DFT results

According to vdW-DF2, tetragonal Cd2Zn3S4Se (space group I-4m2, no. 119) has an atomic volume of 24.8 Å^3/atom.
According to r2SCAN+D3(BJ), monoclinic CaMgLaWO6 (space group Cm, no. 8) has an atomic volume of 13.3 Å^3/atom.
According to SCAN, trigonal Co2Zn2Ge (space group P-3m1, no. 164) has an atomic volume of 13.0 Å^3/atom.
At the HSE06 level, MAX-phase Ta2GaC (-2.4% isotropic strain within the (0001) plane) shows an atomic volume of 13.8 Å^3/atom.